Calculated properties

With r²SCAN, we obtain for PrNi2Bi2 [No. 129] an interband ε2 (3 eV) of 13 and an interband ε2 (5 eV) of 12.